## IrCuAl4 [I422], Ga(Al) center, 1/16 substitution
r²SCAN results
lattice constant a: 6.027 Å
lattice constant c: 4.963 Å
mean distance from the doped site to its 15 nearest neighbours: 2.960 Å
change in volume per atom: 0.133 %

## In6P3BiSb2 [Cm]
GGA-PBEsol results
lattice constant a: 7.616 Å
lattice constant b: 13.19 Å
lattice constant c: 7.672 Å
density: 5.635 g/cm³
mean distance to the nearest neighbour: 2.625 Å
mean distance from Bi to its 4 nearest neighbours: 2.833 Å